GdCuO2 in P6_3/mmc, #194, biaxial ε∥ = -1%, (0001) plane by MACE-MPA-0 (machine-learned potential) (remark: without LO-TO splitting) -> top zone-centre optical mode 694 cm⁻¹